Calculated properties

compound	theory	remark	log10 of an upper bound on the high-pressure rate constant in s⁻¹ (200 °C)	log10 of an upper bound on the high-pressure rate constant in s⁻¹ (300 °C)	log10 of an upper bound on the high-pressure rate constant in s⁻¹ (400 °C)
the gas-phase reaction CH2F2 → CH2F + F	a collision-limit estimate on ωB97M(2)//PBE0-D3(BJ)	not checked against measurements	-37.2	-27.6	-20.9